Calculated properties

Calculations on TaNb2Ni2Al7 (Cm, No. 8) (at 8 GPa) with SCAN yield a density of states within about 0.4 eV of the Fermi level of 0.548 states/eV per atom.

With HSE06+D3(BJ), we obtain for VTaCS2 (P3m1, No. 156) a lowest optical phonon at the zone centre (negative if imaginary) of 156.1 cm⁻¹.

Calculations on Y6AsS4 (Cmcm, No. 63) with PBEsol (remark: without LO-TO splitting) yield a highest zone-center phonon of 332 cm⁻¹.

Calculations on Y2SiSe (R-3m, No. 166) with HSEsol+SOC yield a volume of 24.0 Å³ per atom.

Calculations on In5AlGa2PAs7 (Pm, No. 6) (-4.5% biaxial strain in the (100) plane) with LDA yield a calculated band gap of 0.00 eV.

With HSE06, we obtain for In2GaAlN4 (Imm2) (+2% biaxial strain in the (001) plane) a lattice constant a of 3.475 Å, a lattice constant b of 9.425 Å, a lattice constant c of 6.563 Å, a density of 5.909 g/cm³, a mean distance to the nearest neighbour of 1.975 Å and a shortest distance from Al to its first shell of neighbours of 1.939 Å.

Calculations on In3ScO6 (R-3, No. 148) with MACE-MPA-0 (machine-learned potential) yield a formation energy of -2.19 eV per atom.

Calculations on IrNi3Cu2 (P-3m1, No. 164) with r²SCAN+rVV10 yield a formation energy of 0.06 eV per atom.

With r2SCAN, we obtain for Zr2CoPtCu2Sn2 (P-4m2) a bulk modulus of 156 GPa.

With PBEsol+DMFT, we obtain for Y2Ni3MnGe4 (P-4m2, No. 115) (-0.8% biaxial strain in the (001) plane) a largest lasting moment of a d shell in the paramagnet of 2.918 μB and a largest instantaneous moment of a d shell of 3.243 μB.

With PET-MAD-S 1.6 (machine-learned potential), we obtain for ZrGa6 (Fm-3m, No. 225) a formation energy of -0.28 eV per atom.

With MVS, we obtain for AlPd2Cu (P4/mmm, No. 123) a density of states within about 0.2 eV of the Fermi level of 0.200 states/eV per atom and a mean Fermi velocity of 6.937 10⁵ m/s.

With SCAN+rVV10, we obtain for K2YAsO4 (P2/m, No. 10) (remark: doubtful) an electron effective mass of 0.54 electron masses.

With PET-OMAD-S (machine-learned potential), we obtain for NiPtBi3 (P21/m, No. 11) a volume of 22.9 Å³ per atom.

With HSE06, we obtain for MgBePbSiAs4 (C2, No. 5) a calculated smallest direct gap of 0.759 eV.

With PBEsol, we obtain for InGa4P3Sb2 (Imm2, No. 44) (remark: doubtful: the gap is so narrow that the bands may be crossed or inverted) a calculated smallest direct gap of 0.062 eV.

Calculations on Ca8Pd6CuAg (Fmm2, No. 42) (-4.5% biaxial strain in the (100) plane) with OFR2 yield a density of states within about 0.4 eV of the Fermi level of 0.393 states/eV per atom.

With GAM, we obtain for CH2P4 (P1, No. 1) (remark: doubtful: it includes the strain energy of another functional's geometry) a formation energy of 0.18 eV per atom.

Calculations on TiRuO3 (R3c) with PBEsol yield an electron effective mass of 0.88 electron masses.

Calculations on La2Ni4CuSi3 (P-4m2, No. 115) with LDA yield a density of states within about 0.2 eV of the Fermi level of 0.714 states/eV per atom.

Calculations on CaPtSb2 (P4/nmm, No. 129) with PBEsol yield a volume of 23.6 Å³ per atom.

Calculations on Ta4RhNi (I422, No. 97) with PBEsol yield a bulk modulus of 238 GPa.

Calculations on CdAlPTe (R3m, No. 160) with PBEsol yield a calculated band gap of 0.47 eV.

Calculations on antimony (R-3m, No. 166) with LDA (remark: doubtful) yield a mean Fermi velocity of 5.193 10⁵ m/s.